Within PBE0-D3(BJ)//ωB97X-D3(BJ), the gas-phase dissociative ionization e⁻ + RhMe(CO)3 → RhMe(CO)2 + CO⁺ + 2 e⁻ (remark: not checked against measurements) is found to have a thermochemical onset at 0 K of 15.53 eV.
the gas-phase DEA channel MoO(NH2)2 + e⁻ → MoO(NH2) + NH2⁻ was studied in ωB97M-V//ωB97X-D3(BJ) (remark: not checked against measurements; a ground state's spin is unsure), where its thermochemical onset at 0 K equals 3.03 eV.